Within rev-vdW-DF2//r2SCAN+rVV10, the reaction O-H* + SiMe2(nBu)(NMe2) → O-SiMe2(nBu)* + HNMe2 (SiMe2(nBu)(NMe2) = butyl(dimethylamino)dimethylsilane) on amorphous Al2O3 with 7.2 OH per nm² (2.22 nm² cell) (remark: not checked against measurements; one patch of a glass that a learned potential made; the slab has a lower form) is found to have a reaction energy (from the separated reactants to the adsorbed products) of -1.44 eV, a reaction energy (from the separated reactants to the separated products) of -1.07 eV and a desorption energy of the gaseous product of 0.37 eV.
Within DD-PBE0 on HSE06 geometries, the complex formed by the H interstitial and the O interstitial in β-Si₃N₄ (charge 0, spin 1/2, about C1 symmetry, nucleus: Si with 4 N at 1.72 to 1.76 Å, 2.82 Å from the atom with the most spin) (remark: this charge is never the stable one) is found to have a net spin on the atom (in its Voronoi cell) of 0.001 electrons.
MoOCl₂* on tetragonal MoSi₂(110) (Mo/Si termination) was studied in detailed balance with unit sticking on RPBE//rev-vdW-DF2 (remark: the same calculation in rev-vdW-DF2 missed its lab check on binding energies), where its log10 of the desorption rate constant in s⁻¹ (200 °C) equals -8.6, its log10 of the desorption rate constant in s⁻¹ (300 °C) equals -3.8 and its log10 of the desorption rate constant in s⁻¹ (400 °C) equals -0.4.
An O atom (bonded to 2 In and 1 Ga; 2.26 Å from the defect) at interstitial H (charge +1; as a hydroxyl; nearest metals Ga at 2.5 Å, In at 2.7 Å, In at 2.8 Å, Ga at 3.1 Å and In at 3.1 Å) in amorphous InGaZnO4 was studied in DFT-r2SCAN (remark: such values missed their lab check; a learned potential made the glass), where its quadrupole coupling C_Q of ¹⁷O equals 4.69 MHz and its field-gradient asymmetry η equals 0.30.